r²SCAN predicts that the (101̄0) surface of Ni2 Pd1 in #164 (4.5 Å thick) has a DOS within ~0.2 eV of E_F of 0.781 states/eV per atom, a spin polarisation in the vicinity of the Fermi level of -53.97 % and a maximum local spin moment of 1.058 Bohr magnetons.